Calculated properties

| Formula | Symmetry | Theory | Result | observed |
|---|---|---|---|---|
| Cs2NiCdH6 | Fm-3m | r2SCAN shifted to the HSE06 gap | static index of refraction (electronic only) 2.37; high-frequency dielectric constant ε∞ 5.63; n(589 nm) 2.93; absorption threshold for vertical transitions at α = 1 μm⁻¹ 2.36 eV; calculated E_onset − Eg 0.00 eV; absorption threshold for vertical transitions at α = 10 μm⁻¹ 2.42 eV | - |
| K2Mn(OH)6 | R-3 | r2SCAN+U shifted to the HSE06 gap | static index of refraction (electronic only) 1.75; high-frequency dielectric constant ε∞ 3.05; n(589 nm) 1.79; long-wavelength refractive-index anisotropy 0.033; birefringence Δn at 589 nm 0.038; V-number 26 | - |
| Cs3Sr2PbBr9 | P-3m1 | r2SCAN+rVV10 shifted to the HSE06 gap | static index of refraction (electronic only) 1.76; high-frequency dielectric constant ε∞ 3.10; n(589 nm) 1.80; long-wavelength refractive-index anisotropy 0.001; birefringence Δn at 589 nm 0.001; V-number 26 | - |
| K3CaMg2H9 | P-3m1 | r2SCAN shifted to the HSE06 gap | static index of refraction (electronic only) 1.73; high-frequency dielectric constant ε∞ 3.00; n(589 nm) 1.78; long-wavelength refractive-index anisotropy 0.001; birefringence Δn at 589 nm 0.002; V-number 24 | - |
| silver orthoperiodate (Ag5IO6) | R-3c | r2SCAN shifted to the HSE06 gap | static index of refraction (electronic only) 2.39; high-frequency dielectric constant ε∞ 5.73; n(589 nm) 2.62; long-wavelength refractive-index anisotropy 0.030; birefringence Δn at 589 nm 0.129; absorption threshold for vertical transitions at α = 1 μm⁻¹ 1.47 eV | - |
| BiZnF5 | P21/c | r2SCAN shifted to the HSE06 gap with spin–orbit coupling | static index of refraction (electronic only) 1.67; high-frequency dielectric constant ε∞ 2.77; n(589 nm) 1.69; long-wavelength refractive-index anisotropy 0.042; birefringence Δn at 589 nm 0.046; V-number 40 | - |
| RbBa2PuBr8 | Pmmm | r2SCAN+rVV10 shifted to the HSE06 gap | static index of refraction (electronic only) 1.76; high-frequency dielectric constant ε∞ 3.10; n(589 nm) 1.79; long-wavelength refractive-index anisotropy 0.014; birefringence Δn at 589 nm 0.014; V-number 38 | - |
| InAlP2Se8 | P222 | r2SCAN+rVV10 shifted to the HSE06 gap | static index of refraction (electronic only) 2.34; high-frequency dielectric constant ε∞ 5.49; n(589 nm) 2.50; long-wavelength refractive-index anisotropy 0.140; birefringence Δn at 589 nm 0.123; absorption threshold for vertical transitions at α = 1 μm⁻¹ 2.92 eV | - |
| Sr2LaTaO6 | P21/c | r2SCAN shifted to the HSE06 gap | static index of refraction (electronic only) 1.97; high-frequency dielectric constant ε∞ 3.87; n(589 nm) 2.01; long-wavelength refractive-index anisotropy 0.015; birefringence Δn at 589 nm 0.016; V-number 37 | - |
| SrGdCuTe2S | Cmcm | r2SCAN+rVV10 shifted to the HSE06 gap | static index of refraction (electronic only) 2.82; high-frequency dielectric constant ε∞ 7.98; n(589 nm) 3.12; long-wavelength refractive-index anisotropy 0.088; birefringence Δn at 589 nm 0.333; absorption threshold for vertical transitions at α = 1 μm⁻¹ 1.72 eV | - |
| Cs2As2O5 | P1 | r2SCAN shifted to the HSE06 gap | static index of refraction (electronic only) 1.74; high-frequency dielectric constant ε∞ 3.01; n(589 nm) 1.76; long-wavelength refractive-index anisotropy 0.083; birefringence Δn at 589 nm 0.092; V-number 38 | - |
| PbAu2Cl8 | I422 | r2SCAN+rVV10 shifted to the HSE06 gap | static index of refraction (electronic only) 2.18; high-frequency dielectric constant ε∞ 4.76; n(589 nm) 2.36; long-wavelength refractive-index anisotropy 0.188; birefringence Δn at 589 nm 0.237; absorption threshold for vertical transitions at α = 1 μm⁻¹ 2.58 eV | - |
| RbGaSbH | P3m1 | r2SCAN+rVV10 shifted to the HSE06 gap | static index of refraction (electronic only) 2.79; high-frequency dielectric constant ε∞ 7.80; n(589 nm) 3.04; long-wavelength refractive-index anisotropy 0.717; birefringence Δn at 589 nm 0.828; absorption threshold for vertical transitions at α = 1 μm⁻¹ 1.46 eV | - |
| Cs2CdFe3F12 | C2/m | r2SCAN+U shifted to the HSE06 gap | static index of refraction (electronic only) 1.56; high-frequency dielectric constant ε∞ 2.44; n(589 nm) 1.58; long-wavelength refractive-index anisotropy 0.061; birefringence Δn at 589 nm 0.059; absorption threshold for vertical transitions at α = 1 μm⁻¹ 1.29 eV | - |
| Rb2Bi(IO3)5 | Aem2 | r2SCAN shifted to the HSE06 gap with spin–orbit coupling | static index of refraction (electronic only) 1.99; high-frequency dielectric constant ε∞ 3.96; n(589 nm) 2.05; long-wavelength refractive-index anisotropy 0.049; birefringence Δn at 589 nm 0.056; V-number 21 | - |
| CaSiO3 | C2/m | r2SCAN shifted to the HSE06 gap | static index of refraction (electronic only) 1.67; high-frequency dielectric constant ε∞ 2.80; n(589 nm) 1.69; long-wavelength refractive-index anisotropy 0.007; birefringence Δn at 589 nm 0.008; V-number 68 | CaSiO3 (wollastonite, P-1): refractive index = 1.632 (at 589 nm, single listed value); CaSiO3 (wollastonite, triclinic, P-1): size of the birefringence = 0.014 (at 589 nm, natural mineral) |
| ScNb(PO4)2(SO4) | Cc | r2SCAN shifted to the HSE06 gap | static index of refraction (electronic only) 1.73; high-frequency dielectric constant ε∞ 2.98; n(589 nm) 1.76; long-wavelength refractive-index anisotropy 0.026; birefringence Δn at 589 nm 0.032; V-number 25 | - |
| Na2Cr2SbS6 | C2/m | r2SCAN shifted to the HSE06 gap | static index of refraction (electronic only) 2.72; high-frequency dielectric constant ε∞ 7.41; n(589 nm) 3.16; long-wavelength refractive-index anisotropy 0.474; birefringence Δn at 589 nm 0.834; absorption threshold for vertical transitions at α = 1 μm⁻¹ 2.31 eV | - |
| BaSrH3Br | P3m1 | r2SCAN shifted to the HSE06 gap | static index of refraction (electronic only) 1.97; high-frequency dielectric constant ε∞ 3.89; n(589 nm) 2.05; long-wavelength refractive-index anisotropy 0.055; birefringence Δn at 589 nm 0.077; V-number 16 | - |
| Li2LaBiSe4 | P2/m | r2SCAN shifted to the HSE06 gap with spin–orbit coupling | static index of refraction (electronic only) 3.00; high-frequency dielectric constant ε∞ 9.00; n(589 nm) 3.91; long-wavelength refractive-index anisotropy 0.128; birefringence Δn at 589 nm 0.408; absorption threshold for vertical transitions at α = 1 μm⁻¹ 2.07 eV | - |
| C20H20I2N8 | P-1 | r2SCAN+rVV10 shifted to the HSE06 gap | static index of refraction (electronic only) 1.87; high-frequency dielectric constant ε∞ 3.49; n(589 nm) 1.94; long-wavelength refractive-index anisotropy 0.567; birefringence Δn at 589 nm 0.657; V-number 15 | - |
| Sr8P5Cl | I-4 | r2SCAN+rVV10 shifted to the HSE06 gap | static index of refraction (electronic only) 2.62; high-frequency dielectric constant ε∞ 6.86; n(589 nm) 3.05; long-wavelength refractive-index anisotropy 0.050; birefringence Δn at 589 nm 0.135; absorption threshold for vertical transitions at α = 1 μm⁻¹ 2.29 eV | - |
| FePdSbO6 | P-31c | r2SCAN+U shifted to the HSE06 gap | static index of refraction (electronic only) 2.48; high-frequency dielectric constant ε∞ 6.13; n(589 nm) 2.66; long-wavelength refractive-index anisotropy 0.151; birefringence Δn at 589 nm 0.163; V-number 9.3 | - |
| Cs2MnI2Br4 | I4/mmm | r2SCAN+U+rVV10 shifted to the HSE06 gap | static index of refraction (electronic only) 2.60; high-frequency dielectric constant ε∞ 6.75; n(589 nm) 2.10; long-wavelength refractive-index anisotropy 0.233; birefringence Δn at 589 nm 1.090; absorption threshold for vertical transitions at α = 1 μm⁻¹ 1.04 eV | - |
| SnTeS4 | P2/m | r2SCAN+rVV10 shifted to the HSE06 gap | static index of refraction (electronic only) 3.37; high-frequency dielectric constant ε∞ 11.4; n(589 nm) 4.17; long-wavelength refractive-index anisotropy 0.428; birefringence Δn at 589 nm 1.199; absorption threshold for vertical transitions at α = 1 μm⁻¹ 1.68 eV | - |
| Co3Mn2Cr3O16 | Cm | r2SCAN+U shifted to the HSE06 gap | static index of refraction (electronic only) 2.75; high-frequency dielectric constant ε∞ 7.55; n(589 nm) 3.20; long-wavelength refractive-index anisotropy 0.211; birefringence Δn at 589 nm 0.323; absorption threshold for vertical transitions at α = 1 μm⁻¹ 2.10 eV | - |
| La2NiO4 | P42/ncm | r2SCAN+U shifted to the HSE06 gap | static index of refraction (electronic only) 2.14; high-frequency dielectric constant ε∞ 4.56; n(589 nm) 2.19; long-wavelength refractive-index anisotropy 0.063; birefringence Δn at 589 nm 0.065; V-number 31 | - |
| barium telluride (BaTe) | P63/mmc | r2SCAN+rVV10 shifted to the HSE06 gap | static index of refraction (electronic only) 2.35; high-frequency dielectric constant ε∞ 5.54; n(589 nm) 2.60; long-wavelength refractive-index anisotropy 0.154; birefringence Δn at 589 nm 0.353; absorption threshold for vertical transitions at α = 1 μm⁻¹ 2.35 eV | BaTe (Fm-3m): refractive index = 2.52 (at 535 nm); BaTe (rock-salt, Fm-3m): electronic permittivity = 5.66 |
| Cs2WO4 | C2/m | r2SCAN shifted to the HSE06 gap | static index of refraction (electronic only) 1.72; high-frequency dielectric constant ε∞ 2.96; n(589 nm) 1.74; long-wavelength refractive-index anisotropy 0.017; birefringence Δn at 589 nm 0.018; V-number 44 | - |
| MgBr2·4H2O | P21/c | r2SCAN+rVV10 shifted to the HSE06 gap | static index of refraction (electronic only) 1.61; high-frequency dielectric constant ε∞ 2.61; n(589 nm) 1.63; long-wavelength refractive-index anisotropy 0.068; birefringence Δn at 589 nm 0.071; V-number 47 | - |
| KPd2O3 | R-3m | r2SCAN shifted to the HSE06 gap | static index of refraction (electronic only) 2.28; high-frequency dielectric constant ε∞ 5.20; n(589 nm) 2.58; long-wavelength refractive-index anisotropy 0.465; birefringence Δn at 589 nm 0.734; absorption threshold for vertical transitions at α = 1 μm⁻¹ 2.11 eV | - |
| Rb2SnTe2S | P-1 | r2SCAN+rVV10 shifted to the HSE06 gap | static index of refraction (electronic only) 2.16; high-frequency dielectric constant ε∞ 4.67; n(589 nm) 2.34; long-wavelength refractive-index anisotropy 0.324; birefringence Δn at 589 nm 0.461; absorption threshold for vertical transitions at α = 1 μm⁻¹ 2.62 eV | - |